r2SCAN-D4//PBE0-D3(BJ) predicts that gaseous WBr5 (p = 10 Pa, p(N2) = 100 Pa) (remark: not checked against measurements; spin-orbit coupling is treated only roughly; a ground state's spin is unsure) has a log10 of the equilibrium monomer fraction at 100 °C, per formula unit of 0.0, a log10 of the equilibrium monomer fraction at 200 °C, per formula unit of 0.0, a log10 of the equilibrium monomer fraction at 300 °C, per formula unit of 0.0 and a log10 of the equilibrium monomer fraction at 400 °C, per formula unit of 0.0. harmonic transition-state theory on r2SCAN+rVV10//rev-vdW-DF2 predicts that N(CH3)2 detachment on Al/Rh-terminated RhAl(110) (Al(N(CH3)2)(acac) → Al(acac) + N(CH3)2, all species adsorbed) (acac: acetylacetonate) (remark: the same calculation in rev-vdW-DF2 missed its lab check on barriers) has a 200 °C forward rate constant, log10(k/s⁻¹) of 1.5, a 300 °C forward rate constant, log10(k/s⁻¹) of 3.7, a 400 °C forward rate constant, log10(k/s⁻¹) of 5.2 and a log10 of the site-normalized backward rate constant in s⁻¹ at unit coverages, 300 °C of 7.5.